First-principles data

At the r2SCAN+rVV10 level, the band of the symmetric C-H stretch of CH2 bonded to C and Zn (one mode per cell) at the reacting site after the step Hf-O-H* + ZnEt2 → Hf-O-ZnEt* + C2H6 (earlier: HfCl4 binds at O-H and loses Cl as HCl, then H2O replaces the grafted group's Cl with OH, releasing HCl (three times)) on α-cristobalite SiO2(101) with 4.9 single silanols per nm² (1.6 nm² cell) (remark: such values missed their lab check in r2SCAN+rVV10; the product may have lower forms) shows a ν̃_harm of 3013 cm^-1, an anharmonic vibrational frequency in the Morse approximation of 2881 cm^-1 and a harmonic frequency with H replaced by D of 2189 cm^-1.